1. antipolar orthorhombic (Pbca) ZrO2 with S on 6.25% of the anion sites, Zr32O60S4 supercell, zero stress: r2SCAN+rVV10 effective coordination number of Zr 6.5, mean bond length of Zr 2.162 Å, effective coordination number of O 3.4, mean bond length of O 2.154 Å, effective coordination number of S 4.0, mean bond length of S 2.564 Å
2. reaction Ru(hfac)2(CO)2* → Ru(CF3C(O)CC(CF3)O)(hfac)(CO)2* + H* on Ru(0001) precovered with 0.6 hfac per nm², 1.59 nm² cell, hfac: hexafluoroacetylacetonate: optB88-vdW//rev-vdW-DF2 (remark: the same calculation in rev-vdW-DF2 missed its lab check on clean surfaces' barriers) energy of the transition state less that on the clean surface, both relative to the gas -0.39 eV
3. Al (space group Fm-3m), randomly placed Br atoms on Al sites, 5.8 per 100 lattice sites: DFT (PBEsol) (remark: the lattice partly rebuilt itself on relaxing; a cell changed shape, which a film might not allow) density 2.87 g/cm³, volume change from the perfect crystal with as many sites (uncertain by 0.5 points or more) 7.2 %
4. SiClI* on NiSi(010) (Ni/Si termination, cell with b < a < c): rev-vdW-DF2 net Bader charge on the adsorbate -0.21 e, work function change on adsorption (one adsorbate per 1.16 nm²) -0.02 eV, highest harmonic wavenumber of the adsorbate 515 cm-1